{"compound": "Sc2MgO", "space_group": "R-3m", "method": "r2SCAN meta-GGA", "colour CIELAB (L*)": 77, "colour CIELAB (a*)": 2, "colour CIELAB (b*)": -1, "colour CIELAB (C*)": 2}
{"compound": "Ti4SnC2", "space_group": "R-3m", "method": "r2SCAN meta-GGA", "colour CIELAB (L*)": 71, "colour CIELAB (a*)": 5, "colour CIELAB (b*)": -5, "colour CIELAB (C*)": 7}